DFT results

Compound	Symmetry	Functional	Result
NTi	-	HSE	density of states within about 0.4 eV of the Fermi level 0.322 states/eV per atom; highest zone-centre vibration of the computed cell 577.0 cm⁻¹
stannite Ag₂Se₄SiZn	I4̄2m, No. 121	GGA-PBEsol	formation energy -0.32 eV/atom